monoclinic ThPb5K3F17 (Pm) by r2SCAN => formation enthalpy -3.04 eV/atom
AgBiO2 (C2/c) by r2SCANh => formation enthalpy -0.77 eV/atom
WSeS (P-6m2) by HSE06+D3 => formation enthalpy -0.75 eV/atom
DyMg2Rh3 (I4/mmm) by r2SCAN => formation enthalpy -0.66 eV/atom
triclinic RuZr7Sc (P1), ISPIN = 1 by r2SCAN => formation enthalpy -0.14 eV/atom
cubic Pd6Ca2P (Fm-3m) by PBEsol => formation enthalpy -0.77 eV/atom
Zr3Zn (P4/mmm) by r2SCAN => formation enthalpy -0.13 eV/atom
LiIn4P3TeS (Imm2) by r2SCAN+rVV10 => formation enthalpy -0.57 eV/atom